{"formula": "Mo3Si", "sg": "Pm-3n, cubic", "case": "vanadium incorporated on the silicon sublattice", "xc": "r²SCAN", "V Bader charge [e]": 0.75, "magnetic moment on the V atom [Bohr magnetons]": 0, "relaxation volume ΔV_rel [Å³]": 3.0, "minimum V-Mo distance [Å]": 2.74}